{"compound": "Mo(110)-(2×1) with 0.5 ML of O in threefold hollow sites", "system": "surface Mo atom (bonded to O and 10 Mo, and to C of the adsorbate; 0.9 Å below the adsorbate-free surface's top heavy atom) beside intact adsorbed AlMe3, θ = 0.89 nm⁻²", "method": "RPBE ΔSCF on r²SCAN+rVV10 geometries", "remark": "its lab check passed, but had no case like this; at best metastable, as a reacted form is lower", "core-level Mo 3d5/2 binding energy (from the Fermi level, calibrated to one measured line) [eV]": 228.12, "core-level Mo 3d5/2 binding-energy shift (relative to the substrate's own line) [eV]": 0.22}